orthorhombic SnGeSe2 [No. 31] | hybrid DFT (HSE06) (remark: doubtful: it includes the strain energy of another functional's geometry) | configurational energy (P21/c ordering taken as zero) 3.988 meV per atom
monoclinic CaMgO4 [No. 14], P-1 ordered phase, 67% dissimilar pairs | N12-SX (remark: doubtful: it includes the strain energy of another functional's geometry) | configurational energy (P21/c ordering taken as zero) 0.175 meV per atom